Computed values

SrZrO3 crystallized in a perovskite lattice, (111) film at 0% biaxial strain, space group Pnma / PBEsol (remark: not checked against measurements) / lowest zone-centre optical mode frequency (20-atom cell, LO–TO splitting neglected): 94 cm⁻¹ / highest long-wavelength optical phonon frequency (20-atom cell, no longitudinal-transverse splitting): 775 cm⁻¹
anatase titanium dioxide (I41/amd, tetragonal), copper interstitial defect (Cu_i), in the lowest form on its migration path / PBEsol (remark: the supercell may bias an open shell's anisotropy; not checked against measurements) / lowest diagonal component of the elastic dipole tensor in its principal axes, for charge state +2 and a Fermi level at the valence band edge (positive if it swells the crystal): 7.6 eV / elastic dipole tensor, middle principal component, q = +2, E_F at VBM, positive if the defect expands the lattice: 11.5 eV / most positive principal value of the elastic dipole tensor for charge state +2, Fermi level pinned at the VBM (positive for an expansive defect): 11.5 eV
gas-phase reaction GeCl3I → GeCl2I + Cl / a collision-limit estimate on r2SCAN-D4//PBE0-D3(BJ) (remark: not checked against measurements) / log10 of an upper bound on the high-pressure rate constant in s⁻¹ at 200 °C: -20.5 / log10 of an upper bound on the high-pressure rate constant in s⁻¹ at 300 °C: -13.9 / log10 of an upper bound on the high-pressure rate constant in s⁻¹ at 400 °C: -9.2
CCHCH2CO + O → CCHCHCO + OH reaction with all species adsorbed on Ru(0001) / rev-vdW-DF2 (remark: this method missed its lab check) / activation energy relative to the separately adsorbed reactants: 1.28 eV